Calculated properties

Calculations on ordered Sc$_{0.5}$Al$_{0.5}$N (R$\bar{3}$m, No. 166) ((0001) in-plane biaxial strain of +1%) with PBE yield a cell volume per atom of 10.2 A^3/atom.
Calculations on SnGe$_2$O$_6$ (C2, No. 5) ((001) in-plane biaxial strain of -2.4%) with PBE yield a strain-induced change in total energy of 3.589 meV atom⁻¹ and an average in-plane normal stress (+ tensile, − compressive) of -1.283 GPa.